First-principles data

LDA predicts that CaCd₂ZnTe₄ (space group R3m, rhombohedral) has a volume per atom of 34 Å³/atom.